DFT results

| compound | symmetry | case | functional | remark | displacement of Er from the lattice site in charge state +3 [angstrom] |
|---|---|---|---|---|---|
| ZrHfO4 | P-1, #2 | Er(Zr) defect, alloy with ordered site occupancies | DD-RSH-CAM | this charge state isn't settled | 0.21 |